Simulation summary

r²SCAN+rVV10 run on (101) surface of α-cristobalite SiO2 with 4.9 Si–H bonds per nm², reaction Si-H* + Hf(NEtMe)4 → Si-NEtMe* + HfH(NEtMe)3 (Hf(NEtMe)4 = tetrakis(ethylmethylamido)hafnium), 1.63 nm² cell (remark: an unconfirmed saddle) finished: transition-state Bader charge of the reacting Si atom = 3.29 e, transition-state Bader charge of the reacting H atom = -0.57 e, transition-state Bader charge of the reacting Hf atom = 2.36 e, transition-state Bader charge of the reacting N atom = -1.51 e